Simulation summary

I4/mcm W2B(211) on I-42d CuAlTe2(110)
functional: r²SCAN+rVV10 with HSE06 band edges
remark: this method failed a lab check: a barrier's change between two metals on one substrate
n-SBH: 1.16 eV
p-SBH: 0.953 eV

P6_3/mcm Zr5Al3C (10-10)/Cmcm InVO4 (001) interface
functional: r²SCAN+rVV10 with HSE06 band edges
remark: this method failed a lab check: a barrier's change between two metals on one substrate
n-SBH: 0.619 eV
p-SBH: 4.03 eV

P-6m2 TaN(10-10) on R3m InGaZnO4(11-20)
functional: r²SCAN+rVV10 with HSE06 band edges
remark: this method failed a lab check: a barrier's change between two metals on one substrate
n-SBH: 0.257 eV
p-SBH: 2.73 eV

I4/m Nb5Se4 (110)/Fm-3m ZrO2 (111) interface, coincidence cell 3
functional: r²SCAN+rVV10 with HSE06 band edges
remark: this method failed a lab check: a barrier's change between two metals on one substrate
n-SBH: 0.761 eV
p-SBH: 4.23 eV

Fm-3m Cu (110)/P2_1/c SrBiO3 (10-1) interface
functional: r²SCAN+rVV10 with HSE06 band edges
remark: this method failed a lab check: a barrier's change between two metals on one substrate
n-SBH: 0.0188 eV
p-SBH: 1.07 eV

interface between Ag (001) and MgGa2O4 (001)
functional: r²SCAN+rVV10 with HSE06 band edges
n-SBH: 0.926 eV

I4/mcm Mo5Si3 (110)/P3_121 GaAsO4 (01-12) interface
functional: r²SCAN+rVV10 with HSE06 band edges
remark: this method failed a lab check: a barrier's change between two metals on one substrate
n-SBH: 0.711 eV
p-SBH: 4.60 eV

Fm-3m ScB12 (100)/Pcca BiGaO3 (001) interface
functional: r²SCAN+rVV10 with HSE06 band edges
remark: this method failed a lab check: a barrier's change between two metals on one substrate
n-SBH: 1.16 eV
p-SBH: 1.78 eV